DFT results

Q: What does r2SCAN+rVV10 give for Fm-3m CdF2(110) on C2/c Y2SiO5(20-1)?
A: The W_sep is 1.25 J m⁻², the shortest interfacial contact distance is 2.06 Å and the interfacial dipole shift is -0.828 eV.

Q: What does r2SCAN+rVV10 give for the KI(100)/CsS(101) interface?
A: The W_sep is 0.254 J m⁻², the shortest interfacial contact distance is 3.24 Å and the interfacial dipole shift is 1.75 eV.

Q: What does r2SCAN+rVV10 give for R-3m TlSbTe2(0001) on C2/c GdNbO4(22-1)?
A: The W_sep is 0.375 J m⁻², the shortest interfacial contact distance is 2.59 Å and the interfacial dipole shift is -0.421 eV.

Q: What does r2SCAN+rVV10 give for Fm-3m Fe3Al(111) on Fm-3m SrF2(111) (remark: this method failed a lab check: work of separation)?
A: The W_sep is 1.26 J m⁻².

Q: What does r2SCAN+rVV10 give for the SrTiO3(110)/BP(110) interface?
A: The W_sep is 1.49 J m⁻², the shortest interfacial contact distance is 1.44 Å and the interfacial dipole shift is -1.73 eV.

Q: What does r2SCAN+rVV10 give for the TaB2(10-11)/CoB(001) interface, coincidence cell 2?
A: The W_sep is 3.61 J m⁻², the shortest interfacial contact distance is 1.74 Å and the work function of TaB2 minus that of CoB is -0.423 eV.

Task: estimate the r2SCAN+rVV10 result for the NaBiO3(0001)/YScO3(110) interface.
Answer: W_sep 1.03 J m⁻², shortest interfacial contact distance 2.18 Å and interfacial dipole shift -1.05 eV

Q: What does r2SCAN+rVV10 give for the Mo(100)/BaHBr(001) interface (remark: this method failed a lab check: work of separation)?
A: The W_sep is 0.901 J m⁻².

Q: What does r2SCAN+rVV10 give for the Pr2O2Se(0001)/hexagonal MoTe2(0001) interface?
A: The W_sep is 0.376 J m⁻², the shortest interfacial contact distance is 3.17 Å and the interfacial dipole shift is -0.105 eV.

Task: estimate the r2SCAN+rVV10 result for the Ca2Si(001)/Li2Te(111) interface.
Answer: W_sep 0.886 J m⁻², shortest interfacial contact distance 2.66 Å and interfacial dipole shift -0.0369 eV

Q: What does r2SCAN+rVV10 give for the LaVO4(001)/RuSb2(010) interface?
A: The W_sep is 0.399 J m⁻², the shortest interfacial contact distance is 2.09 Å and the interfacial dipole shift is -0.301 eV.

Task: estimate the r2SCAN+rVV10 result for bixbyite-structured Sc2O3(110) with an Ag(111) overlayer (remark: this method failed a lab check: a work of adhesion's change between two substrates).
Answer: W_sep 0.830 J m⁻², interfacial work of adhesion (bounded above by 2γ of the metal) 0.830 J m⁻² and equilibrium wetting angle θeq 109 °